DFT results

At the r2SCAN+rVV10 level, the CuBS2(120) surface [Pna21, #33] shows a surface energy σ of 0.63 J m⁻².

At the r2SCAN meta-GGA level, the Hf7AsO16(001) surface [P1, #1] shows a surface energy σ of 1.18 J m⁻².

According to r2SCAN+rVV10, the KNa7(C2O4)4(-121) surface [P1, #1] has a surface energy σ of 0.36 J m⁻².

At the r2SCAN meta-GGA level, the CaPt3Ti4O12(301) surface [Im-3, #204] shows a surface energy σ of 1.10 J m⁻².